First-principles data

HSE06 predicts that C on Si's site near the interface of SiO2 on 4H-SiC(1-100) (0.3 Å into the amorphous SiO2 from interface 1, at a site bonded to 1 C + 3 O) (remark: one site in one model; one charge is only metastable; involves a charge that breaks a bond of the interface's own; this method missed its lab check; includes rebonding) has a vertical -1-to-0 level measured from the valence band maximum of 4H-SiC of 1.40 eV, a Franck-Condon shift in the final state of the -1 → 0 charge transition of 2.57 eV and a ΔQ (0/-1) of 4.7 amu^½ Å.
HSE06 predicts that interstitial C near the interface of Al2O3 on 4H-SiC(0001) (3.6 Å into the 4H-SiC from interface 2, the C face, (000-1), of 4H-SiC against Al2O3, bonded to 1 C + 3 Si at charge +2, bonded to 1 C + 3 Si at charge -2) (remark: one site in one model; includes a wider rearrangement of the stack; not converged with the cell's size; this method missed its lab check; includes rebonding) has a vertical -1-to--2 level measured from the valence band maximum of 4H-SiC of 3.30 eV, a Franck-Condon shift in the final state of the -1 → -2 charge transition of 0.91 eV, a vertical -2-to--1 level measured from the valence band maximum of 4H-SiC of 1.54 eV, a Franck-Condon shift in the final state of the -2 → -1 charge transition of 0.85 eV and a ΔQ (-1/-2) of 2.9 amu^½ Å.